At the RPBE//rev-vdW-DF2 level, CH₂CHCH₂O* → CH₂CHCH₂* + O* on Rh(111) shows an energy barrier for the surface reaction from the adsorbed initial state of 0.69 eV.
At the rev-vdW-DF2 level, the reaction BHN(C(CH3)(NCH3))(CH3)* → BN(C(CH3)(NCH3))(CH3)* + H* on Co(0001) (remark: this method missed its lab check) shows an energy barrier for the surface reaction from the adsorbed initial state of 0.06 eV.
According to rev-vdW-DF2, the reaction CH2NH* → CHNH* + H* on Al/Co-terminated CoAl(110) (remark: this method missed its lab check) has an energy barrier for the surface reaction from the adsorbed initial state of 0.07 eV and an apparent activation energy relative to the gas-phase reactant of -1.94 eV.
At the r²SCAN+rVV10//rev-vdW-DF2 level, CH₂CN(a) → CH₂(a) + CN(a), NiSi(111), Ni/Si termination (remark: the same calculation in rev-vdW-DF2 missed its lab check) shows an energy barrier for the surface reaction from the adsorbed initial state of 2.01 eV.